Calculated properties

r2SCAN+rVV10 gives BaCd4S5 in P-4m2 a mean atomic volume of 25 A^3/atom.
SCAN gives KBa2CrMo2O9 in P-3m1 a calculated bandgap of 0.0 eV.
Boltzmann equation in the hybrid HSE06 predicts that NiGe2O5 in R3 (temperature: 300) has a mean fractional phonon linewidth ⟨Γ/ω⟩ at T = 300 K from HSE06 of 2.1 % and an off-diagonal share of the phonon thermal conductivity at 300 K calculated with HSE06 of 4.00 %.
HSE06 predicts that Sc2RuGe in F-43m has a calculated Eg (direct) of 1.54 eV, a crystal density of 6.70 g cm⁻³ and an E_hull (compound itself excluded from the hull) of 240 meV per atom.
derived from AMSET without the carriers' screening of phonons (r2SCAN's bands fitted to HSE06's, with spin-orbit coupling), and from the phonons' Boltzmann equation (r2SCAN+rVV10) predicts that Hg2GeTe4 in I-4 (temperature: 300) has a peak p-type ZT at 600 K with the lattice thermal conductivity scaled from 300 K of 0.78.
r2SCAN gives OsSi2 (osmium disilicide) in P4/mmm a modulus of rigidity (G) of 108 GPa and a Young's modulus of 276 GPa.
r2SCAN predicts that the (111) face of ScNbO4 (scandium niobate) in Pnc2 has a γ_surf of 1.2 J/m².
HSE06 gives PaBO4 in I41/amd (temperature: 300) a highest principal lattice thermal conductivity at 300 K from the Peierls–Boltzmann equation with the HSE06 hybrid functional of 14.48 W/m·K, an isotropic average of κl at 300 K in the absence of isotopic disorder (HSE06 Boltzmann transport calculation) of 11.65 W/m·K, a 4ph share of the total scattering rate of heat-carrying phonons at 300 K (HSE06 phonon BTE) of 5.0 %, a Λ50 at 300 K (phonon BTE, HSE06) of 32.3 nm, a lattice thermal conductivity κa at 300 K (Boltzmann transport, HSE06 hybrid functional) of 10.17 W/m·K and a κph,b (300 K, HSE06 BTE) of 10.17 W/m·K.
r2SCAN predicts that the (111) face of Ni3GaH in Pm-3m (no spin) has a γ_surf of 1.8 J/m².
r2SCAN+rVV10 gives NaGeVO5 in P21/c a modulus of rigidity (G) of 45 GPa and a Young's modulus of 113 GPa.
r2SCAN gives BaCuScTeS2 in Cmcm a crystal density of 4.76 g cm⁻³ and a cohesive energy Ec of 4.66 eV per atom.
r2SCAN+U predicts that CuPd4O5 in Cccm has a crystal density of 7.79 g cm⁻³ and a N(EF) of 0.066 per eV per atom.
anisotropic Eliashberg theory in r2SCAN predicts that NbV2Si in P42/mmc has a r2SCAN superconducting critical temperature from the anisotropic Eliashberg equations of 17.3 K.
r2SCAN gives Ba2SiSb4 in Cm (remark: without scattering by electrons; metallic, and in good metals electrons carry most of the heat; the lattice part leaves out scattering by electrons, so may be too high) a phononic thermal conductivity κph parallel to the crystallographic a axis at 300 K from the BTE at the r2SCAN level of 1.01 W/m·K, a BTE-calculated b-direction phonon thermal conductivity κph at 300 K in r2SCAN of 2.40 W/m·K, a c-axis phonon thermal conductivity κph at T = 300 K (Boltzmann transport equation, r²SCAN meta-GGA) of 1.79 W/m·K, a r2SCAN-BTE orientationally averaged lattice thermal conductivity at 300 K in the isotopically pure limit of 1.73 W/m·K and a r2SCAN-BTE phonon thermal conductivity at 300 K, maximised over all directions of 2.40 W/m·K.
r2SCAN+rVV10 predicts that ScZr2Te2 in I4mm has a mean atomic volume of 26 A^3/atom.
r2SCAN gives Ir2FeSn in P4/mmm a K0 of 223 GPa.